| Formula | Symmetry | Case | Theory | Remark | Result |
|---|---|---|---|---|---|
| V3B2 | P4/mbm, No. 127 | - | r2SCAN | - | index of refraction at 589 nm 3.581; index of refraction at 193 nm 1.909 |
| Ir2HgGa | P4/mmm | - | r2SCAN | doubtful: two programs disagree under PBEsol | index of refraction at 589 nm 2.853; extinction coefficient k at 193 nm 1.824 |
| infinite-layer CaFeO2 | P4/mmm, No. 123 | - | r2SCAN | - | index of refraction at 589 nm 0.883; index of refraction at 193 nm 1.728 |
| Mo3CrAl2C2 | P3m1, No. 156 | - | r2SCAN | - | index of refraction at 589 nm 2.916; index of refraction at 193 nm 2.081; extinction coefficient k at 193 nm 2.830 |
| Au3Ge | Pmmn, No. 59 | - | BEEF-vdW | doubtful | index of refraction at 589 nm 2.801 |
| Ga6As3P2Sb | Cm, No. 8 | +3% uniaxial strain parallel to [001] | r2SCAN+D3(BJ) | doubtful | index of refraction at 589 nm 4.040; extinction coefficient k at 589 nm 1.373 |
| ReFe4Co4Ni | P4mm, No. 99 | - | PBEsol | doubtful | index of refraction at 589 nm 3.563; extinction coefficient k at 589 nm 4.294; extinction coefficient k at 193 nm 1.889 |
| BaLuCuCoO5 | P4mm, No. 99 | - | r2SCAN | - | index of refraction at 589 nm 1.975; index of refraction at 193 nm 2.145; extinction coefficient k at 193 nm 0.631 |
| MgAg3 | Pmmn, No. 59 | - | TM | doubtful | index of refraction at 589 nm 0.508 |
| Pb4HgSeTe4 | I4/mmm, No. 139 | - | B3LYP | doubtful | index of refraction at 589 nm 5.873 |
| InB3NP3 | Pm | at 6 GPa | PBEsol | doubtful | index of refraction at 589 nm 3.436; extinction coefficient k at 589 nm 1.792 |
| MgCuSTe | P4/mmm, No. 123 | at 3 GPa | MS-B86bl | - | index of refraction at 589 nm 1.618; extinction coefficient k at 589 nm 0.844; index of refraction at 193 nm 2.155; extinction coefficient k at 193 nm 1.816 |
| Nb5Mn4Rh | P4/mmm, No. 123 | - | r2SCAN | doubtful: two programs disagree under PBEsol | index of refraction at 589 nm 4.935; extinction coefficient k at 589 nm 3.863 |
| Ta3W2Mo3 | Pmmm, No. 47 | +2% biaxial strain parallel to (001) | r2SCAN | doubtful: two programs disagree under PBEsol | index of refraction at 589 nm 3.307; extinction coefficient k at 589 nm 3.182; extinction coefficient k at 193 nm 3.207 |
| ScTiRu6B | I-4m2, No. 119 | - | PBEsol | doubtful: two programs disagree under PBEsol | index of refraction at 589 nm 3.683 |
| Co2FePtNi2 | P4mm, No. 99 | - | PBEsol | doubtful | index of refraction at 589 nm 2.782; extinction coefficient k at 589 nm 4.589 |
| MgSnTe2 | P4/nmm, No. 129 | - | SOGGA | doubtful | index of refraction at 589 nm 3.970 |
| AlBiSe | Pnma, No. 62 | - | LAK | doubtful | index of refraction at 589 nm 3.650; extinction coefficient k at 589 nm 0.377 |
| Mn6BSi2 | P-62m | no spin | r2SCAN | - | index of refraction at 589 nm 2.693; index of refraction at 193 nm 2.043; extinction coefficient k at 193 nm 1.867 |
| Pb3CdSe4 | Amm2, No. 38 | at 4 GPa | TASK | doubtful | index of refraction at 589 nm 4.349; extinction coefficient k at 589 nm 0.232 |
| RbKAg2Cl6 | P-1, No. 2 | at 8 GPa | PBEsol | - | index of refraction at 589 nm 1.004; extinction coefficient k at 589 nm 0.739; index of refraction at 193 nm 2.194; extinction coefficient k at 193 nm 0.614 |
| Cd2Sn2STe3 | P4mm, No. 99 | - | LAK | doubtful | index of refraction at 589 nm 3.863; extinction coefficient k at 589 nm 1.915 |
| AgSbS2 (silver antimony disulfide) | Pma2, No. 28 | - | rev-vdW-DF2 | doubtful | index of refraction at 589 nm 2.770 |
| ZnHgSSe | P2/m | - | r2SCAN | doubtful: two programs disagree under PBEsol | index of refraction at 589 nm 3.171; extinction coefficient k at 589 nm 0.493 |
| NiPt3Si8 | Pm-3m, No. 221 | - | PBEsol | doubtful | index of refraction at 589 nm 3.619; extinction coefficient k at 589 nm 2.182 |
| Au6Al | R-3, No. 148 | at 5 GPa | r2SCAN | doubtful | index of refraction at 589 nm 0.959 |
| V2MoPb | Ama2, No. 40 | - | PBEsol | doubtful: two programs disagree under PBEsol | index of refraction at 589 nm 3.807; extinction coefficient k at 589 nm 4.059; extinction coefficient k at 193 nm 2.473 |
| PdPt3Sn8 | Pm-3m, No. 221 | - | PBEsol | doubtful | index of refraction at 589 nm 2.967; index of refraction at 193 nm 0.956 |
| orthorhombic CV2 | - | - | r2SCAN | - | index of refraction at 589 nm 3.673; index of refraction at 193 nm 2.048; extinction coefficient k at 193 nm 2.827 |
| V5Ir | Cmmm, No. 65 | at 8 GPa | PBEsol | doubtful: two programs disagree under PBEsol | index of refraction at 589 nm 3.485; extinction coefficient k at 589 nm 4.149; extinction coefficient k at 193 nm 2.610 |
| FeCo4Sn5 | P4/mmm, No. 123 | - | PBEsol | doubtful: two programs disagree under PBEsol | index of refraction at 589 nm 2.296; extinction coefficient k at 589 nm 2.691; index of refraction at 193 nm 1.319; extinction coefficient k at 193 nm 3.005 |
| Sr2Au10AlGa | P-4m2, No. 115 | - | PBEsol | doubtful | index of refraction at 589 nm 2.348; extinction coefficient k at 589 nm 3.776; index of refraction at 193 nm 1.341 |